crystal & symmetry & system & method & remark & result \\
\hline
monoclinic AuAg3Ca2Si2S8 & P2, No. 3 & - & PET-OMAD-S (machine-learned potential) & - & V/N 20.7 Å3/atom \\
tetragonal AlCo8 & I4/mmm, No. 139 & - & r2SCAN & - & formation enthalpy -0.10 eV per atom \\
monoclinic Ag2RhSr4(110) slab & C2/m, No. 12 & 8.8 Å film & PBEsol & - & N(E) within ~0.2 eV of EF 0.680 states/eV per atom \\
rhombohedral PbBi2CdO6 & R3, No. 146 & substitutional fluorine on the oxygen site (F_O) (site 1 of 2), 1 in 24 & r2SCAN & - & total spin moment per cell 1 μB; highest spin magnetic moment among all atomic sites 0.187 μB \\
trigonal GaBP2(11-20) slab & P3m1, No. 156 & 5.2 Å film & r2SCAN & - & electron affinity 5.21 eV \\
Ta2W3MoN6 & P3m1 & neutral N vacancy (next to 4 W), 48-atom cell, from the pure elements & OFR2 & doubtful: it includes the strain energy of another functional's geometry & energy of formation 1.19 eV \\
tetragonal BiPd5As & P4/mmm, No. 123 & neutral bismuth-on-arsenic antisite defect (Bi_As), 28-atom cell & r2SCAN & - & mean outward relaxation of the nearest neighbours around the defect 0.145 Å; largest displacement magnitude among host-lattice atoms 0.148 Å \\
B2 Mo0.5W0.5 & - & substitutional lead on the molybdenum site (Pb_Mo), 6.25% Pb & r2SCAN & - & N(E) within ~0.4 eV of EF 0.457 states/eV per atom \\
monoclinic ThNa2K2O4(001) slab & C2/m, No. 12 & 7.1 Å film & rMS-RPBEl & - & ionization potential 2.36 eV \\
tetragonal ordered ZnSn0.5Ge0.5As2 & I-4, No. 82 & substitutional indium on the tin site (In_Sn), 1 in 5 & PBEsol & doubtful & ΔE_sub 0.14 eV \\
tetragonal InNb5(110) slab & P4/mmm, No. 123 & 9.6 Å film & r²SCAN+SOC & - & γ_surf 2.03 J/m^2 \\
monoclinic HfBi2FeO6(010) slab & P21/c, No. 14 & 9.0 Å film & AM05 & - & net spin moment 0.40 μB per atom \\